DFT results

With rev-vdW-DF2, we obtain for subsurface interstitial N in stepped Ru(10-15) (1.0 N/nm², most stable site at a depth of 2.15–4.3 Å) a maximum host-atom displacement of 0.15 Å and an elastic energy of the host crystal of 0.82 eV.
With rev-vdW-DF2, we obtain for atomic N on the Si/Ti-terminated C54-TiSi2(131) surface (a < b < c axes, 1.4 N atoms/nm² coverage, lowest-energy site) a maximum host-atom displacement of 0.21 Å and an elastic energy of the host crystal of 0.30 eV.
With rev-vdW-DF2, we obtain for subsurface interstitial N under the Si-terminated ZrSi2(021) surface (axes c < a < b, the most weakly bound atom of an adsorbed layer of 4.9 N atoms/nm² (3 per cell), with the others left on the surface, most stable site 2.58 to 5.16 Å deep) a greatest distance moved by a host atom under the combined influence of the cell's N atoms of 0.42 Å and an energy needed to deform the host lattice to accommodate all N atoms in the cell of 1.68 eV.
Calculations on the transition state for B diffusion into W(110) (B areal density 1.8 nm⁻², path endpoints: lowest-energy subsurface sites ≤ 2.15 Å and 2.15–4.3 Å deep) with rev-vdW-DF2 yield a maximum host-atom displacement of 0.43 Å and an elastic energy of the host crystal of 2.93 eV.